r2SCAN run on alpha-BeO, (10-10) surface, top layer BeO, then BeO, from the bulk band edges finished: IP = 7.60 eV